First-principles data

crystal; space group; system; method; remark; result
GaAs; -; copper–vacancy defect pair (Cu_Ga–V_As), lowest-energy structure taken separately for each charge; DD-r2SCAN; -; "lowest principal value of the elastic dipole (positive if it expands the crystal) (charge -1, Fermi level at the valence band top) -12.9 eV; middle principal value of the elastic dipole (positive if it expands the crystal) (charge -1, Fermi level at the valence band top) -5.6 eV; highest principal value of the elastic dipole (positive if it expands the crystal) (charge -1, Fermi level at the valence band top) -2.2 eV"
the reaction cyclo[CH(SiCl)CHCHCHCH]* → cyclo[CH(Si)CHCHCHCH]* + Cl* on Si-terminated ZrSi2(021) (axes c < a < b); -; -; harmonic transition-state theory on rev-vdW-DF2; this method missed its lab check on barriers; "log10 of the forward rate constant in s⁻¹ (200 °C) 9.9; log10 of the forward rate constant in s⁻¹ (300 °C) 10.7; log10 of the forward rate constant in s⁻¹ (400 °C) 11.3; log10 of the backward rate constant in s⁻¹ (300 °C, per site at unit coverages) 2.3"
rutile GeO₂; -; yttrium on the germanium site, defect charge of -1; r²SCAN; -; "Bader charge of O (mean over 6 atoms 2.1 Å from the defect's centre) -1.33 e; Bader charge of Ge (mean over 2 atoms 2.9 Å from the defect's centre) 2.60 e; Bader charge of O (mean over 4 atoms 3.3 Å from the defect's centre) -1.30 e; Bader charge of Ge (mean over 3 atoms 3.5 Å from the defect's centre) 2.59 e"
InGaZnO₄ in a low-density amorphous state at 4.75 g/cm³; -; "Zn atom (bonded to 4 O; 3.25 Å from the defect) at an O vacancy (charge 0; the missing O was bonded to 2 In and 1 Ga; nearest metals Ga at 1.9 Å, In at 1.9 Å, In at 2.4 Å, Zn at 3.3 Å and Zn at 3.4 Å)"; LAK on r2SCAN geometries; "such values missed their lab check; a learned potential made the glass; the structure isn't a minimum in HSE06"; quadrupole coupling C_Q of ⁶⁷Zn 39.3 MHz
GaP; -; interstitial hydrogen atom, atoms exchanged with reservoirs of the pure elements; rev-vdW-DF2 with HSE06 band edges; not checked against measurements; "formation energy with Fermi level in mid gap 1.64 eV; most stable charge with Fermi level in mid gap 1 e"
polar orthorhombic (Pca21) Hf0.5Zr0.5O2 with La on 6.25% of the cation sites, Sc on 6.25% of the cation sites and compensating vacancies on 3.12% of the O sites; -; stress-free, one quasi-random Hf14Zr14La2Sc2O62 cell, uniform polarization reversal with oxygen crossing the cation planes, through Pbcm; r2SCAN+rVV10; the polar phase is strongly distorted; "mean travel of the anions relative to the cations 0.788 Å; effective charge of an anion over its travel -2.00 e"
Mo; Im-3m; in tension along [110], other stresses relaxed; r²SCAN; past the first instability in r2SCAN; "volume change (at 22.5% tensile strain) 11.8 %; volume change (at 25% tensile strain) 13.4 %; volume change (at 27.5% tensile strain) 15.1 %; volume change (at 30% tensile strain) 16.7 %; volume change (at 32.5% tensile strain) 18.4 %; volume change (at 35% tensile strain) 20.1 %"
amorphous HfO₂ film surface with an areal OH density of 6.7/nm²; -; reaction O-H* + TiCl4 → O-TiCl3* + HCl, lateral cell area: 1.19 nm²; rev-vdW-DF2//r2SCAN+rVV10; "not checked against measurements; one patch of a glass that a learned potential made"; "reaction energy (from the separated reactants to the adsorbed products) -1.36 eV; reaction energy (from the separated reactants to the separated products) -1.13 eV; desorption energy of the gaseous product 0.24 eV"
α-Al2O3; R-3c; P on Al's site, with the pure elements as reservoirs; r2SCAN with HSE06 band edges; not checked against measurements; "formation energy with Fermi level in mid gap 6.51 eV; most stable charge with Fermi level in mid gap 2 e"
wurtzite AlN with 6.25% Mg and 2.08% W on the cation sublattice; -; 0 GPa, Al₄₄Mg₃WN₄₈ quasirandom supercell, single configuration; LDA; the same calculation in r2SCAN+rVV10 missed its lab check; electromechanical coupling kt² 10.3 %
GaN; -; germanium–vacancy defect pair (Ge_Ga–V_N), charge 0, atom: Ga with 3 N at 1.96 to 1.98 Å, 1.8 Å from the defect; HSE06 ΔSCF on r2SCAN geometries; such values missed their lab check, which had only other elements; core-level Ga 2p binding-energy shift (relative to the perfect crystal) -0.13 eV
c-[C(C(C)(CH₂))CCC(CH₃)(O)CHCH] adsorbed on Ru(101̄1); -; -; rev-vdW-DF2; -; "net Bader charge on the adsorbate -1.96 e; work function change on adsorption (one adsorbate per 1.59 nm²) -0.50 eV; highest harmonic wavenumber of the adsorbate 3025 cm-1"
gas-phase dissociation Ru(C6H6)(C4H6)⁻ → Ru(C6H6)⁻ + 1,3-C4H6; -; ligand: butadiene; ωB97M-V//ωB97X-D3(BJ); "not checked against measurements; the ion is at best metastable"; dissociation energy at 0 K 2.46 eV
clean NiAl(110) slab; -; Si atom (bonded to 2 N and 2 C) of intact adsorbed SiMe2(NMe2)2, at a coverage of 1.08/nm²; r2SCAN on r2SCAN+rVV10 geometries; the hole is probably overscreened in this small cell; "Bader charge of Si (with the core hole, counting its charge) 2.30 e; adsorbate's gain of Bader electrons with the core hole (which overstates the charge transfer) 0.40"
bare β-Si3N4(0001); -; "N atom (bonded to 2 C and Hf, and to Si of the surface; one of 3 alike) of intact adsorbed Hf(NMe2)4, coverage 0.67 per nm²"; PBEsol ΔSCF on r2SCAN+rVV10 geometries; "not checked against measurements; the surface is metastable, as it has a lower form; partly dissociated, with a bond stretched by over 18%"; core-level N 1s binding-energy shift (relative to N bonded to 2 C and Hf in gaseous Hf(NMe2)4) 1.67 eV
AuAl; P21/m; randomly placed Al vacancies, 6.0 per 100 lattice sites, or 12% of the Al sites, atoms at rest, averaged over directions; LDA + Kubo-Greenwood on PBEsol geometries; "not checked against measurements; the perfect host distorts too; a cell changed shape, which a film might not allow"; "residual resistivity 42.2 μΩ cm; residual resistivity per defect concentration 7.0 μΩ cm per % of sites"
clean Cu(111); -; reaction AlH3(NMe3) → AlH2(NMe3)* + H* (AlH3(NMe3) = trihydrido(trimethylamine)aluminium), 0.88 nm² supercell, gas pressure 10 Pa; transition-state theory on rev-vdW-DF2//r2SCAN+rVV10; "this method missed its lab check on sticking probabilities; assumes that the H is carried off; no saddle was found"; "log10 of the net rate per site in s⁻¹, ignoring competing reactions (150 °C) 4.4; log10 of the net rate per site in s⁻¹, ignoring competing reactions (250 °C) 4.4; log10 of the net rate per site in s⁻¹, ignoring competing reactions (350 °C) 4.3; log10 of the net rate per site in s⁻¹, ignoring competing reactions (450 °C) 4.3"
gas-phase silylation Mo(CH2CHCH2)Cp(CO)2 + SiH4 → Mo(CH2CHCH2)(SiH3)(CO)2 + CpH; -; -; transition-state theory with Eckart tunneling on PW6B95-D3(BJ)//ωB97X-D3(BJ); not checked against measurements; "log10 of the rate constant in cm³ molecule⁻¹ s⁻¹ (100 °C, high-pressure limit) -45.7; log10 of the rate constant in cm³ molecule⁻¹ s⁻¹ (200 °C, high-pressure limit) -38.8; log10 of the rate constant in cm³ molecule⁻¹ s⁻¹ (300 °C, high-pressure limit) -34.2; log10 of the rate constant in cm³ molecule⁻¹ s⁻¹ (400 °C, high-pressure limit) -31.0"
low-k organosilicate glass (SiCOH) with a 1:3 CH3:Si ratio (Si₃₀C₁₀O₅₅H₃₀ supercell); -; reaction Si-O + HF → Si-F + H-O of one molecule with one Si-O bond, one scissile bond of 1.63 Å selected for a low-lying transition state, with 4 O around the target Si and 2 Si around the leaving O, whose other bond is at 127° to it; PBE0-D3(BJ) on r2SCAN+rVV10 geometries; "barely checked against measurements; the glass is a bond-switching model; probably about 0.2 eV too low, to judge by coupled cluster on molecules"; "transition-state energy (relative to the free gas and the empty glass) 0.74 eV; activation barrier (from the molecule's lowest state beside the bond) 1.24 eV"
the product complex of the gas-phase ligand exchange NbBr5 + AlH3 → NbHBr4 + AlH2Br; -; singlet; ωB97X-D3(BJ); -; "Nb-Br distance (bond that the reaction breaks) 4.60 Å; Nb-Br Mayer bond order (bond that the reaction breaks) 0.02; Al-H distance (bond that the reaction breaks) 2.32 Å; Al-H Mayer bond order (bond that the reaction breaks) 0.06; Nb-H distance (bond that the reaction forms) 1.72 Å; Nb-H Mayer bond order (bond that the reaction forms) 0.87"
gaseous Se(OEt)⁻; -; singlet, anion of: ethoxoselenium; ωB97X-D3(BJ); -; zero-point energy 1.890 eV
a 3-atom W cluster on bare Si(100), with buckled dimers (p(2×2)); -; lowest form found, unreacted with the surface; PBEsol; "the same calculation in r2SCAN+rVV10 missed its lab check; may include a change of the surface itself; an atom lies within the surface; a cluster reacted with the surface in this method; the flat form isn't level"; binding energy per atom against isolated adatoms (positive if bound) 0.54 eV
Ir single atom + V_Se(top) in free-standing 1H-MoSe₂ monolayer; -; -; HSE06+rVV10 on r2SCAN+rVV10 geometries; "not checked against measurements; from below, a trap on the path costs more to leave"; "barrier to pass through the sheet from where it lands (from above) 3.21 eV; barrier to pass through the sheet from where it lands (from below) 0.42 eV"
GaN with 33.3% cation-site La doping in the layered-hexagonal (h-BN-type) phase, layers held planar; -; 0 GPa, Ga₃₂La₁₆N₄₈ quasirandom supercell, single configuration; LDA; not checked against measurements; "lattice constant a 3.560 Å; lattice constant c 5.197 Å"
a free-standing (100) film of 7 cation layers cut from rock salt (Fm-3m) MgO; -; 3×3 cell, bare, doped with 1 Ca for Mg per 79 Å² cell, dopants in the second cation layer; r2SCAN on r2SCAN+rVV10 geometries; not checked against measurements; "solution energy (taking up rock-salt CaO and giving off rock-salt MgO) 1.106 eV per Ca; change on doping in the vacuum-level step (face near the dopants minus far face) 0.03 eV"
pristine (1̄11) facet of m-ZrO₂; -; F atom (bonded to C, and to Zr of the surface) of intact adsorbed hexafluoroacetylacetone (enol), at a coverage of 0.75/nm²; HSE06 ΔSCF on r2SCAN+rVV10 geometries; "not checked against measurements; at best metastable, as a reacted form is lower"; core-level F 1s binding-energy shift (relative to F bonded to C in gaseous Hhfac, 1.35 Å from its heavy neighbour) -1.70 eV
HF₂⁻-induced splitting of Ga(OH)F(H₂O)-OGa(OH)₂(H₂O) (Ga₂O₃ model cluster) at its Ga–O bond under aqueous conditions; -; explicit solvation by 3 further H2O, 1 mol dm⁻³ etchant, mechanism in which the metal first coordinates the new ligand; ωB97M-V/C-PCM//B3LYP-D4; "this method missed its lab check; the metal has fewer neighbors than in many solids, so may react far more easily than its film; the metal may hold too few waters; ωB97M-V's barriers on metals are below measured ones; forms with a further bridge, which can be much lower, were left out"; "Gibbs energy barrier at 25 °C (largest rise from the reactants or any minimum reached first) 36.1 kJ/mol; log10 of the Eyring rate per bond in s⁻¹ (25 °C, 1 mol/L of etchant) 6.5"
the reaction cyclo[CH2CH2CH2CH2CH2]* → cyclo[CH2CH2CH2CH2CH]* + H* on Ir(111); -; -; r2SCAN+rVV10//rev-vdW-DF2; the same calculation in rev-vdW-DF2 missed its lab check; "activation barrier from the adsorbed reactant 0.56 eV; energy of the transition state relative to the gas-phase reactant -0.25 eV"
the gas-phase dissociation C5F10O → (CF3)2CFC(O)CF2 + F; -; parent molecule: perfluoro(3-methyl-2-butanone); ωB97M-V//ωB97X-D3(BJ); not checked against measurements; bond dissociation energy at 0 K 4.76 eV
aqueous equilibrium [Ag(S2O3)(H2O)]⁻ + S2O3²⁻ ⇌ [Ag(S2O3)2]³⁻ + H2O; -; ligand, in any protonation state: thiosulfate; ωB97M-V/SMD//B3LYP-D4 with 12 explicit outer waters; "this method missed its lab check; the method's mean absolute error on like measurements is 1.8 log units"; "log10 of the binding constant at 25 °C 7.9; standard Gibbs energy of reaction at 25 °C -45.2 kJ/mol"
Hf(NMe2)4 adsorbed on amorphous Si2N2O with 1.7 NH2, 3.4 OH and 3.4 NH per nm²; -; molecularly adsorbed at 0.85 per nm²; rev-vdW-DF2//r2SCAN+rVV10; "not checked against measurements; one small patch, and a learned potential made the glass; the surface is metastable, as it has a lower form"; adsorption energy (negative if bound) -1.15 eV
sublimation 1/2 Al2(NMe2)4(Me)2(s) → AlC5H15N2(g); -; molecular crystal, P21/c, Z = 4 per primitive cell, hypothetical packing taken from the Ga analogue, ordered model of a disordered structure; r2SCAN-D4//rev-vdW-DF2; the same calculation in rev-vdW-DF2 missed its lab check on differences between like compounds; "static sublimation energy (no vibrations) 160.1 kJ/mol; sublimation enthalpy at 298 K (estimated as the static energy minus 2RT) 155.1 kJ/mol"